| Formula | Space group | Case | Method | Single-atom helium binding energy in the host [eV] | Effective volume of one added helium atom [Å3] | Change in total magnetic moment of the cell on adding one He atom [μB] |
|---|---|---|---|---|---|---|
| Cd2Zn2Te3Se | C2 | interstitial He | r2SCAN | -0.42 | 4.1 | 0.00 |